Calculated properties

Ge1 O8 P2 Pb1 in C2/c, at T = 300 K
functional: r2SCAN
lattice contribution to the thermal conductivity: 1.5 W/mK
isotopically pure lattice thermal conductivity: 1.5 W/mK
polycrystalline lattice thermal conductivity (100 nm grain size): 1.4 W/mK
thermal diffusivity of the lattice: 0.68 mm²/s
constant-volume heat capacity: 2.16 MJ/(m³ K)
heat-capacity-weighted anharmonic phonon linewidth as a percentage of frequency: 3.3

Mg2 P3 Sr2 in C2/m, at T = 300 K
functional: r2SCAN
phononic part of the thermal conductivity for heat flow along the crystallographic a axis: 2.7 W/mK
lattice contribution to the b-axis thermal conductivity: 4.5 W/mK
κL,c: 2.9 W/mK

SrNiC2 in Amm2, at 600 K
functional: r2SCAN
phononic part of the thermal conductivity for heat flow along the crystallographic a axis: 5.3 W/mK
lattice contribution to the b-axis thermal conductivity: 7.6 W/mK
κL,c: 8.3 W/mK

Co1 La1 O6 Se1 in P312, at T = 300 K
functional: r2SCAN+U
phononic part of the thermal conductivity for heat flow along the crystallographic a axis: 11 W/mK
lattice contribution to the b-axis thermal conductivity: 11 W/mK
κL,c: 8.1 W/mK